DFT results

| Formula | Space group | System | Functional | Remark | Result |
|---|---|---|---|---|---|
| NiSO$_{4}$ | Pmn2$_{1}$, orthorhombic | at T = 300 K | r2SCAN+U | - | 50% quantile of the κ$_{L}$-weighted phonon frequency distribution for a 100 nm grain size 95 cm-1; 90% quantile of the κ$_{L}$-weighted phonon frequency distribution for a 100 nm grain size 193 cm-1 |
| ordered Mg$_{0.5}$Hg$_{0.5}$Se | Pmn2$_{1}$, orthorhombic | - | r2SCAN+rVV10 and r2SCAN | signs depend on the cell's orientation | piezoelectric coefficient d$_{15}$ -12.2 pC/N; piezoelectric coefficient d$_{24}$ 14.6 pC/N; piezoelectric coefficient d$_{31}$ -10.2 pC/N; piezoelectric coefficient d$_{32}$ 4.4 pC/N; piezoelectric coefficient d$_{33}$ 6.7 pC/N |